DFT results

GGA-PBE predicts that CoMgO5Zn3 (space group Imm2, no. 44) has a mean distance from Mg to its 6 nearest neighbours of 2.130 Å.

r²SCAN predicts that CaMgTe4 (space group P2_1/c, no. 14) has a mean distance from Mg to its 6 nearest neighbours of 2.982 Å and a mean distance from Ca to its 6 nearest neighbours of 3.182 Å.